Calculated properties

[HSEsol] CuSn2 (space group Pnma), (100) surface, 10.7 Å film (remark: doubtful: it includes the strain energy of another functional's geometry): surface energy = 0.7 J/m2
[r2SCAN] (010) monoclinic MnOF2 surface (space group P2_1/c, #14), 7.4 Å film: surface energy = 0.4 J/m2